Calculated properties

the RPA on formation and cohesion (on r²SCAN's orbitals) predicts that spinel AlV2O4 (Fd-3m, No. 227) has a formation energy by the RPA of -2.72 eV per atom. the RPA on formation and cohesion (on r²SCAN's orbitals) gives monoclinic ScOF (P21/c) a formation energy by the RPA of -4.03 eV per atom and a cohesive energy by the RPA of 6.40 eV per atom.